Simulation summary

With sX-LDA, we obtain for orthorhombic InGaAl₃P₅ [Imm2] a calculated band gap of 1.83 eV.

With r2SCAN meta-GGA, we obtain for the (112̄0) face of trigonal BaSr₂Ca₄ [P3m1] (film 8.0 angstroms in thickness) a calculated band gap of 0.00 eV.

Calculations on the (101) face of tetragonal Fe₂Pt₅Ni₃ [P4/mmm] (film 10.6 angstroms in thickness) with PET-OMat-S (machine-learned potential) yield a surface energy of 2.09 J/m2.

Calculations on a neutral molybdenum-on-platinum antisite defect (Mo_{Pt}) in tetragonal Mo₂CrPtN [P4/mmm] (cell size N_atoms = 30) with HSE06 hybrid DFT (remark: doubtful) yield a net spin moment of the cell of 7.683 μB and a largest spin moment on one atom of 3.026 μB.

Calculations on a (100) film of HfWTi2O8 (about 10 Å thick ({100} on the underlying tetragonal axes), with Se for the outermost O) with GGA-PBEsol yield a net moment of 0.17 μB/atom.

Calculations on orthorhombic LaCuPdSb₂ [Cmme] with r2SCAN meta-GGA yield a lattice constant a of 6.563 Å, a lattice constant b of 6.570 Å and a lattice constant c of 10.39 Å.

With GGA-PBEsol, we obtain for the (001) face of orthorhombic Ra₂AuO₃ [Immm] (film 20.1 angstroms in thickness) a calculated band gap of 0.00 eV.

Calculations on MgMnIn4Se5S3 [P1] with r2SCAN meta-GGA yield a net moment of 0.36 μB/atom.

Calculations on a neutral scandium-on-manganese antisite defect (Sc_{Mn}) in cubic Sc₂MnS₄ [Fd3̄m] (cell size N_atoms = 28) with r2SCAN meta-GGA (remark: not the ground state; doubtful: the moment doesn't fit the electron count, so bands are partly filled on this k-mesh) yield a net spin moment of the cell of 14.56 μB and a largest spin moment on one atom of 4.337 μB.

With HSE06 hybrid DFT, we obtain for a neutral Sn vacancy in BaPd2SnSb [P4/nmm] (30-atom cell) a density of states within about 0.4 eV of the Fermi level of 0.487 states/eV per atom.

With DFT-LDA, we obtain for monoclinic CoNi₇Ge₄ [Pm] a density of states within about 0.4 eV of the Fermi level of 0.487 states/eV per atom.

With r2SCAN meta-GGA, we obtain for the (112̄0) face of trigonal Sr₂Ni₃ [P3̄m1] (film 8.1 angstroms in thickness) a calculated band gap of 0.00 eV.

Calculations on the (100) face of tetragonal Ca₂CuFeO₃Se [P4/nmm] (film 3.8 angstroms in thickness) with GGA-PBEsol yield a surface energy of 0.73 J/m2.

Calculations on a lithium dopant on a magnesium site (Li_{Mg}) (next to 6 Mg and 8 Zn) in tetragonal Mg₅PtZn₄ [P4/mmm] (on 1 of 20 sublattice sites) with GGA-PBEsol (remark: doubtful) yield a density of states within about 0.4 eV of the Fermi level of 0.274 states/eV per atom.

With HSE06 hybrid DFT, we obtain for a rhodium dopant on an iridium site (Rh_{Ir}) in tetragonal Mg₄IrZn [I4/m] (on 1 of 10 sublattice sites) a density of states within about 0.4 eV of the Fermi level of 0.369 states/eV per atom.

With r2SCAN meta-GGA, we obtain for a zinc dopant on a copper site (Zn_{Cu}) (next to 8 Cu) in β1-Cu₃Al [Fm3̄m] (4.17% Zn-doped) a lattice constant a of 5.793 Å, a mean distance from the doped site to its 8 nearest neighbours of 2.513 Å and a change in volume per atom of 0.553 %.

With rev-vdW-DF2, we obtain for trigonal Sb₄AsTe₇ [P3̄m1] (remark: doubtful: it includes the strain energy of another functional's geometry) an energy of formation of -0.07 eV/atom.

Calculations on trigonal CaSn₂Te₃ [P3̄m1] with OFR2 (remark: doubtful: it includes the strain energy of another functional's geometry) yield an energy of formation of -0.73 eV/atom.

Calculations on a neutral zirconium-on-yttrium antisite defect (Zr_{Y}) (site 2 of 2) in rhombohedral Y₂MnZrS₆ [R3] (cell size N_atoms = 30) with DFT-LDA yield a net spin moment of the cell of 14 μB and a largest spin moment on one atom of 4.390 μB.

With HISS, we obtain for the neutral scandium vacancy (Vac_{Sc}) in rhombohedral ScVCr₂O₆ [R3] (cell size N_atoms = 40) a calculated widest gap near the Fermi level of 3.560 eV, a calculated gap between filled and empty levels of 3.560 eV, a net spin moment of the cell of 19 μB and a largest spin moment on one atom of 2.629 μB.

Calculations on a neutral Te vacancy (site 3 of 4) in MgCd5S2Te4 [Cm] (24-atom cell, from the pure elements) with SCAN+rVV10 (remark: doubtful: it includes the strain energy of another functional's geometry) yield a defect formation energy of 2.61 eV.

With r2SCAN meta-GGA, we obtain for a neutral N vacancy in Zr2ZnN [P63/mmc] (32-atom cell, from the pure elements) a defect formation energy of 4.60 eV.

With GGA-PBEsol, we obtain for the (001) face of tetragonal YNi₄As₂ [P4₂/mnm] (film 5.6 angstroms in thickness) a work function of 4.18 eV.

Calculations on YSc3Rh4Te4 [P-43m] with r2SCAN meta-GGA yield a volume of 21.2 Å³/atom.